First-principles data

rev-vdW-DF2 run on α-cristobalite SiO2(101) with 4.9 single silanols per nm², band of the O-H stretch of OH bonded to Hf and Si (one mode per cell) at the reacting site before the step Hf-O-H* + ZrCl4 → Hf-O-ZrCl3* + HCl (earlier: HfCl4 binds at O-H and loses Cl as HCl, then H2O replaces the grafted group's Cl with OH, releasing HCl (three times)), 1.6 nm² cell (remark: not checked against measurements) finished: infrared intensity (per cell, field normal to the surface) = 13 km/mol
PBEsol run on Si(001)-(2×1) surface terminated with hydrogen except at the reaction site, band of the scissor of NH2 bonded to Ge (one mode per cell) at the reacting site after the step NH3(g) → NH2* + H* (at the two atoms of one dimer (bare Ge and bare Ge)), 2.4 nm² cell (remark: not checked against measurements; the product may have lower forms; rough, from few k-points) finished: infrared intensity (per cell, summed over both in-plane directions) = 8.5 km/mol